Simulation summary

With HSE06, we obtain for the (100) orthorhombic GaZn2La3 surface (Cmmm) (slab thickness = 10.5 Å) a workfunction of 2.91 eV. Calculations on the (110) tetragonal Ag3PdLa4 surface (P4/mmm) (slab thickness = 10.6 Å) with r²SCAN yield a workfunction of 2.80 eV. Calculations on the (110) monoclinic Cu7Rh3 surface (C2/m) (slab thickness = 3.5 Å) with BEEF-vdW yield a workfunction of 4.95 eV. With r²SCAN, we obtain for a (110) film of TiMnRhGe (about 13 Å thick) (remark: doubtful) a workfunction of 4.50 eV. With r²SCAN, we obtain for the (11-20) rhombohedral GaIrSrBa surface (R3m) (slab thickness = 8.7 Å) a workfunction of 2.68 eV. Calculations on the (100) surface of TiBi2 (Fddd) (7.2 Å film) with rev-vdW-DF2 yield a workfunction of 4.35 eV. Calculations on the (110) tetragonal Cu2Ti3Hf surface (P4mm) (slab thickness = 6.3 Å) with vdW-DF3-opt1 yield a workfunction of 4.11 eV. With r2SCAN+SOC, we obtain for the (11-20) rhombohedral Au6SrSi surface (R-3m) (slab thickness = 10.1 Å) a workfunction of 4.70 eV. With r2SCAN+SOC, we obtain for the (110) tetragonal Ti5Se4 surface (I4/m) (slab thickness = 6.8 Å) a workfunction of 3.61 eV. With r2SCAN+SOC, we obtain for the (10-10) trigonal NbHf2C3 surface (P-3m1) (slab thickness = 8.4 Å) a workfunction of 3.77 eV. Calculations on the (110) tetragonal SnAg surface (I4/m) (slab thickness = 7.5 Å) with LDA yield a workfunction of 4.41 eV. With r2SCAN+SOC, we obtain for the (001) surface of La2Pd2Au3 (C2/m) (20.1 Å film) a workfunction of 4.41 eV. With BLYP, we obtain for the (010) Co2Si-type SnPd2 surface (slab thickness = 4.3 Å) a workfunction of 4.23 eV. With HSE06, we obtain for the (11-20) surface of YRh2PdGa4 (R-3m) (8.4 Å film) a workfunction of 4.37 eV. Calculations on the (11-20) surface of Hf6InN (R-3) (12.6 Å film) with optB88-vdW yield a workfunction of 3.79 eV. With r²SCAN, we obtain for the (110) cubic ZnNiCoGe surface (F-43m) (slab thickness = 4.0 Å) a workfunction of 4.53 eV. With LDA, we obtain for the (100) tetragonal Al2Au2Y surface (I4/mmm) (slab thickness = 6.1 Å) a workfunction of 4.17 eV. With PBEsol, we obtain for the (10-10) trigonal Sn2AgPd surface (P-3m1) (slab thickness = 10.8 Å) a workfunction of 4.27 eV. With r²SCAN, we obtain for the (110) tetragonal Rh3Nb2Mg surface (P4/mmm) (slab thickness = 6.2 Å) a workfunction of 4.50 eV. With MS0, we obtain for a (0001) slab of ZnMg4Ca2 (thickness ≈ 15 Å, indices referred to the ordered cell, Ag substituted for the outermost Mg) a workfunction of 3.93 eV. With PBEsol, we obtain for the (100) tetragonal Rh2MgCa2 surface (P4/mbm) (slab thickness = 13.9 Å) a workfunction of 3.00 eV. Calculations on the (11-20) rhombohedral YLaSeS surface (R3m) (slab thickness = 16.1 Å) with r²SCAN yield a workfunction of 2.42 eV. With HSE06, we obtain for the (001) surface of MnB (Cmcm) (13.2 Å film) a workfunction of 4.41 eV. With r²SCAN, we obtain for the (010) surface of Mg4La2PtCu (Amm2) (8.7 Å film) a workfunction of 3.22 eV. Calculations on the (110) L21 InPd2Zr surface (slab thickness = 6.9 Å) with LDA yield a workfunction of 3.97 eV. With r²SCAN, we obtain for a neutral S monovacancy (next to 1 Mo and 2 Zr) in a sheet of MoWZrS6 (calculated in a cell of 27 atoms) a workfunction of 5.73 eV. With vdW-DF, we obtain for the (110) cubic ZnCuLaMg surface (F-43m) (slab thickness = 9.7 Å) a workfunction of 2.33 eV. With HSE06, we obtain for the (001) tetragonal RhIr2 surface (I41/amd) (slab thickness = 17.2 Å) a workfunction of 5.47 eV. Calculations on the (100) monoclinic Ni4MnGe surface (C2/m) (slab thickness = 15.0 Å) with r2SCAN+rVV10 yield a workfunction of 4.40 eV. With PBEsol, we obtain for the (11-20) trigonal GaZn2Au2Sc surface (P-3m1) (slab thickness = 4.5 Å) a workfunction of 4.28 eV. Calculations on a substitutional As impurity at the Se site in a sheet of GeSSe (with 8.33% arsenic) with LDA (remark: doubtful) yield a workfunction of 4.46 eV. With HSE12s, we obtain for the (11-20) hexagonal VTaB4 surface (P6/mmm) (slab thickness = 9.1 Å) a workfunction of 4.86 eV.